DFT results

Formula & Space group & System & Theory & Remark & Transition level above the bulk valence band (+1/-1, at the core) [eV] \\
\hline
cubic InP & F-43m & Si on P's site at the In core of the perfect 60° dislocation, Burgers vector 1/2⟨110⟩, line along ⟨110⟩, glide plane (111), core structure: glide set, with a 5/7 ring and a single period, one defect per 16.7 Å of line & HSE06 on r2SCAN geometries & not checked against measurements; includes the potential of a charged line, which depends on the cell & 0.34 \\